Computed values

We ran LC-ωPBE-D3(BJ)/SMD//B3LYP-D4 on Ge–H bond cleavage in the germanium cluster model Ge(GeH3)2F-H by OH⁻ in aqueous solution (3 additional explicit H₂O, etchant at 1 mol L⁻¹, alternative pathway (associative) rather than the lowest found) (remark: this method missed its lab check; ωB97M-V's barriers for Ge and SiGe are far above those from measured etch rates) and found that its Gibbs energy barrier at 25 °C (largest rise from the reactants or any minimum reached first) is 103.5 kJ/mol.

When the aqueous cleavage of the Si-N bond of Si(NH2)F2-NHSiH3 (a cluster model of silicon nitride) by F⁻ (3 further explicit waters, etchant at 1 mol/L, associative path) is calculated with PBE0-D3(BJ)/SMD//B3LYP-D4 (remark: this method missed its lab check; ωB97M-V's Si-N barriers are far below those from measured etch rates), the Gibbs energy barrier at 25 °C (largest rise from the reactants or any minimum reached first, even off the path) is 60.9 kJ/mol and the log10 of the Eyring rate per bond in s⁻¹ (25 °C, 1 mol/L of etchant) is 2.1.

When the aqueous oxidation of the Si-H bond of Si(SiH3)3-H (a cluster model of silicon) by H2O2 with HCl (concerted oxidation pathway, 3 extra explicit waters, 1 mol L⁻¹ pre-associated etchant) is calculated with PBE0-D3(BJ)/SMD//B3LYP-D4 (remark: this method missed its lab check), the Gibbs energy barrier at 25 °C (largest rise from the reactants or any minimum reached first) is 117.2 kJ/mol and the log10 of the Eyring rate per bond in s⁻¹ (25 °C, 1 mol/L of preassociated etchant) is -7.7.

We ran LC-ωPBE-D3(BJ)/SMD//B3LYP-D4 on the aqueous cleavage of the Si-Si bond of Si(SiH3)(PH2)(OH)-SiH3 (a cluster model of silicon with phosphorus) by F⁻ (with 3 extra explicit water molecules and 1 M etchant, via an associative route) (remark: this method missed its lab check) and found that its Gibbs energy barrier at 25 °C (largest rise from the reactants or any minimum reached first) is 90.4 kJ/mol and its log10 of the Eyring rate per bond in s⁻¹ (25 °C, 1 mol/L of etchant) is -3.0.

When the aqueous cleavage of the Ga-As bond of GaCl2(H2O)-AsH2 (a cluster model of GaAs) by water (3 further explicit waters, in pure water, hydrolysis) is calculated with LC-ωPBE-D3(BJ)/SMD//B3LYP-D4 (remark: this method missed its lab check; the metal has fewer neighbors than in many solids, so may react far more easily than its film; the metal may hold too few waters; ωB97M-V's barriers on metals are below measured ones), the Gibbs energy barrier at 25 °C (largest rise from the reactants or any minimum reached first) is 53.0 kJ/mol and the log10 of the Eyring rate per bond in s⁻¹ (25 °C, in pure water) is 3.5.

We ran r2SCAN-D4/SMD//B3LYP-D4 on the aqueous oxidation of the Ge-Si bond of GeH(SiH3)(OH)-SiH3 (a cluster model of SiGe) by HO2⁻ (3 further explicit waters, etchant at 1 mol/L, multistep oxidation) (remark: this method missed its lab check; ωB97M-V's barriers for Ge and SiGe are far above those from measured etch rates) and found that its Gibbs energy barrier at 25 °C (largest rise from the reactants or any minimum reached first) is 21.8 kJ/mol and its log10 of the Eyring rate per bond in s⁻¹ (25 °C, 1 mol/L of etchant) is 9.0.

When the aqueous cleavage of the Si-Si bond of Si(SiH3)(PH2)(OH)-SiH3 (a cluster model of silicon with phosphorus) by water (+3 explicit H2O, pure H2O, associative) is calculated with LC-ωPBE-D3(BJ)/SMD//B3LYP-D4 (remark: this method missed its lab check), the Gibbs energy barrier at 25 °C (largest rise from the reactants or any minimum reached first) is 121.5 kJ/mol and the log10 of the Eyring rate per bond in s⁻¹ (25 °C, in pure water) is -8.5.

When Si-N bond breaking by HF(aq) in SiBN modeled as a Si(NH2)3-NHBH2 cluster (with 3 extra explicit water molecules and 1 M etchant, via an associative route) is calculated with LC-ωPBE-D3(BJ)/SMD//B3LYP-D4 (remark: this method missed its lab check; probably overstates the barrier, as another protonated group would leave first; ωB97M-V's Si-N barriers are far below those from measured etch rates), the Gibbs energy barrier at 25 °C (largest rise from the reactants or any minimum reached first, even off the path) is 95.9 kJ/mol and the log10 of the Eyring rate per bond in s⁻¹ (25 °C, 1 mol/L of etchant) is -4.0.

When the aqueous Sc(OH)2(H2O)-OSc(OH)2(H2O) + H2O2 reaction (Sc–O cleaved, etchant O–O bond preserved, Sc2O3 cluster model) (3 added explicit waters, c(etchant) = 1 mol/L, via initial addition of the new group to the metal) is calculated with r2SCAN-D4/SMD//B3LYP-D4 (remark: this method missed its lab check; the metal has fewer neighbors than in many solids, so may react far more easily than its film; the metal may hold too few waters; ωB97M-V's barriers on metals are below measured ones; forms with a further bridge, which can be much lower, were left out), the Gibbs energy barrier at 25 °C (largest rise from the reactants or any minimum reached first) is 38.8 kJ/mol and the log10 of the Eyring rate per bond in s⁻¹ (25 °C, 1 mol/L of etchant) is 6.0.

We ran ωB97M-V/C-PCM//B3LYP-D4 on Si–Si bond cleavage in the SiGe cluster model SiH2(OH)-Si(GeH3)3 by HF2⁻ in aqueous solution (with 3 extra explicit water molecules and 1 M etchant, via an associative route) (remark: this method missed its lab check) and found that its Gibbs energy barrier at 25 °C (largest rise from the reactants or any minimum reached first) is 57.6 kJ/mol and its log10 of the Eyring rate per bond in s⁻¹ (25 °C, 1 mol/L of etchant) is 2.7.

We ran ωB97M-V/C-PCM//B3LYP-D4 on the aqueous cleavage of the Ge-O bond of GeF3-OGe(OH)3 (a cluster model of GeO2) by HF with H3O⁺ (3 further explicit waters, etchant at 1 mol/L, its parts already together, an alternative to the lowest path found, associative path) (remark: this method missed its lab check; rough, as a constrained structure stands in for a saddle) and found that its Gibbs energy barrier at 25 °C (largest rise from the reactants or any minimum reached first) is 56.7 kJ/mol.

We ran LC-ωPBE-D3(BJ)/SMD//B3LYP-D4 on the oxidation of the Si–Si bond in the silicon cluster model SiH2(OH)-SiF3 by HO2⁻ in aqueous solution (reactants plus 3 explicit H2O, etchant conc. 1 M, multistep oxidative route) (remark: this method missed its lab check) and found that its Gibbs energy barrier at 25 °C (largest rise from the reactants or any minimum reached first) is 55.2 kJ/mol and its log10 of the Eyring rate per bond in s⁻¹ (25 °C, 1 mol/L of etchant) is 3.1.

We ran r2SCAN-D4/SMD//B3LYP-D4 on the aqueous cleavage of the Ge-O bond of Ge(OH)3-OSiH3 (a cluster model of SiGe's oxide) by H2SO4 (3 further explicit waters, etchant at 1 mol/L, its parts already together, an alternative to the lowest path found, associative path) (remark: this method missed its lab check; rough, as a constrained structure stands in for a saddle) and found that its Gibbs energy barrier at 25 °C (largest rise from the reactants or any minimum reached first) is 38.5 kJ/mol.

We ran ωB97M-V/C-PCM//B3LYP-D4 on the aqueous cleavage of the Si-C bond of Si(OH)3-CH2SiH3 (a cluster model of SiC or SiCO) by acid hydrolysis with H3O⁺ (4 further explicit waters, etchant at 1 mol/L, direct path with no adduct) (remark: this method missed its lab check; probably too high, as the hydronium must stay beside the bond) and found that its Gibbs energy barrier at 25 °C (largest rise from the reactants or any minimum reached first) is 156.8 kJ/mol and its log10 of the Eyring rate per bond in s⁻¹ (25 °C, 1 mol/L of etchant) is -14.7.

We ran PBE0-D3(BJ)/SMD//B3LYP-D4 on Si–Si bond cleavage in the SiGe cluster model SiH2(OH)-Si(SiH3)2GeH3 by HF2⁻ in aqueous solution (3 additional explicit H₂O, etchant at 1 mol L⁻¹, alternative pathway (associative) rather than the lowest found) (remark: this method missed its lab check; rough, as a constrained structure stands in for a saddle) and found that its Gibbs energy barrier at 25 °C (largest rise from the reactants or any minimum reached first) is 83.4 kJ/mol.

When Si–H bond scission by H2F3⁻(aq) in the Si(OSiH3)3–H cluster representing the native oxide of Si (with 3 extra explicit water molecules and 1 M etchant, via an associative route) is calculated with ωB97M-V/C-PCM//B3LYP-D4 (remark: this method missed its lab check; B3LYP-D4 and ωB97M-V disagree, so the saddle may be misplaced), the Gibbs energy barrier at 25 °C (largest rise from the reactants or any minimum reached first) is 88.0 kJ/mol and the log10 of the Eyring rate per bond in s⁻¹ (25 °C, 1 mol/L of etchant) is -2.6.

When Al-O bond breaking by H3PO4(aq) in Al2O3 modeled as an Al(OH)2(H2O)-OAl(OH)2(H2O) cluster (3 added explicit waters, c(etchant) = 1 mol/L, via initial addition of the new group to the metal) is calculated with PBE0-D3(BJ)/SMD//B3LYP-D4 (remark: this method missed its lab check; the metal has fewer neighbors than in many solids, so may react far more easily than its film; the metal may hold too few waters; ωB97M-V's barriers on metals are below measured ones; forms with a further bridge, which can be much lower, were left out), the Gibbs energy barrier at 25 °C (largest rise from the reactants or any minimum reached first) is 46.3 kJ/mol and the log10 of the Eyring rate per bond in s⁻¹ (25 °C, 1 mol/L of etchant) is 4.7.

When the aqueous Ga(OH)F(H2O)-OGa(OH)2(H2O) + H2O2 reaction (Ga–O cleaved, etchant O–O bond preserved, Ga2O3 cluster model) (alternative path (not the lowest found) with the incoming ligand adding to the metal first, 3 extra explicit waters, 1 M etchant) is calculated with r2SCAN-D4/SMD//B3LYP-D4 (remark: this method missed its lab check; the metal has fewer neighbors than in many solids, so may react far more easily than its film; the metal may hold too few waters; ωB97M-V's barriers on metals are below measured ones; forms with a further bridge, which can be much lower, were left out), the Gibbs energy barrier at 25 °C (largest rise from the reactants or any minimum reached first) is 39.8 kJ/mol.

When the aqueous cleavage of the Ge-O bond of Ge(GeH3)3-OH (a cluster model of germanium) by H2O2 (keeping its O-O bond) (3 additional explicit waters, etchant concentration 1 mol/L, direct mechanism with no adduct formation, alternative to the lowest-energy path located) is calculated with ωB97M-V/C-PCM//B3LYP-D4 (remark: this method missed its lab check), the Gibbs energy barrier at 25 °C (largest rise from the reactants or any minimum reached first) is 112.2 kJ/mol.

We ran LC-ωPBE-D3(BJ)/SMD//B3LYP-D4 on the aqueous cleavage of the Si-Si bond of SiH-Si at a corner of a ten-atom cage cut from silicon and capped with H, as on a (111) face (a cluster model of silicon) by HF (with 3 extra explicit water molecules and 1 M etchant, via an associative route) (remark: this method missed its lab check) and found that its Gibbs energy barrier at 25 °C (largest rise from the reactants or any minimum reached first) is 144.5 kJ/mol and its log10 of the Eyring rate per bond in s⁻¹ (25 °C, 1 mol/L of etchant) is -12.5.

When the aqueous cleavage of the Ti-N bond of Ti(OH)3-NHTi(OH)3 (a cluster model of the oxidised surface of a nitride of Ti) by NH2OH (by its O) (3 added explicit waters, c(etchant) = 1 mol/L, via initial addition of the new group to the metal) is calculated with LC-ωPBE-D3(BJ)/SMD//B3LYP-D4 (remark: this method missed its lab check; rough, as its top isn't a saddle; the metal has fewer neighbors than in many solids, so may react far more easily than its film; the metal may hold too few waters; ωB97M-V's barriers on metals are below measured ones; forms with a further bridge, which can be much lower, were left out), the Gibbs energy barrier at 25 °C (largest rise from the reactants or any minimum reached first) is 34.0 kJ/mol and the log10 of the Eyring rate per bond in s⁻¹ (25 °C, 1 mol/L of etchant) is 6.8.

When the breaking of the silicon-silicon bond in Si(OH)3-SiH3 (a molecular model of silicon) by liquid water (no further explicit waters, etchant at 1 mol/L, direct path with no adduct) is calculated with r2SCAN-D4/SMD//B3LYP-D4 (remark: this method missed its lab check), the Gibbs energy barrier at 25 °C (largest rise from the reactants or any minimum reached first) is 145.4 kJ/mol and the log10 of the Eyring rate per bond in s⁻¹ (25 °C, in pure water) is -12.7.

We ran r2SCAN-D4/SMD//B3LYP-D4 on Si-O bond breaking by HF(aq) in SiO2 modeled as a Si(OSiH3)2(OH)-OH cluster (with 3 extra explicit water molecules and 1 M etchant, via an associative route) (remark: this method missed its lab check) and found that its Gibbs energy barrier at 25 °C (largest rise from the reactants or any minimum reached first) is 48.5 kJ/mol and its log10 of the Eyring rate per bond in s⁻¹ (25 °C, 1 mol/L of etchant) is 4.3.

We ran LC-ωPBE-D3(BJ)/SMD//B3LYP-D4 on the aqueous cleavage of the Si-Si bond of SiH2(OH)-SiH3 (a cluster model of silicon) by water (3 further explicit waters, in pure water, direct path with no adduct) (remark: this method missed its lab check) and found that its Gibbs energy barrier at 25 °C (largest rise from the reactants or any minimum reached first) is 117.7 kJ/mol and its log10 of the Eyring rate per bond in s⁻¹ (25 °C, in pure water) is -7.8.